GW (G₀W₀@HSE06) predicts that Li₉Sb₂As (Immm) has a calculated VBM–CBM gap of 1.4 eV.
HSE06 hybrid DFT gives the (110) surface of Ba₃Rh (Cmcm) (12.2 Å thick layer) an electron work function of 2.3 eV.
MACE-MPA-0 (machine-learned potential) gives AgInTeSe (P2₁) a ΔE_f of -0.3 eV per atom.
r2SCAN+D4 predicts that neutral tellurium on the gallium site (site 6 of 8) in ordered GaTe₀.₁₂₅Se₀.₆₂₅S₀.₂₅ (P1) (32-atom simulation cell) has a total spin magnetic moment of the cell of 1 μB and a maximum atom-resolved spin moment of 0.300 μB.
PET-OMat-S (machine-learned potential) predicts that V₂Ni₁₃ (P-1) has a cell volume per atom of 11 Å^3/atom.
r2SCAN meta-GGA predicts that a neutral Au-on-Ga antisite (site 2 of 2) in Sc4AuGa3 (P4/mmm) (32-atom cell, from the pure elements) (remark: doubtful) has a formation energy E_f of -0.6 eV.
HSE06 hybrid DFT gives neutral molybdenum on the tungsten site in ordered W₀.₅Mo₀.₅Si (P4mm) (32-atom supercell, referenced to the pure elements) (remark: doubtful: it includes the strain energy of another functional's geometry) a formation energy E_f of -0.3 eV.
TASK gives Co2Ge3Si (Aem2) a calculated VBM–CBM gap of 0.0 eV.